Calculated properties

crystal	space group	case	theory	Bader charge of the Se atom in charge state +1 [e]
ordered In$_{0.25}$Al$_{0.75}$P	P-43m, cubic	selenium replacing phosphorus (Se$_{P}$), an ordered alloy	DFT (r2SCAN)	-1.41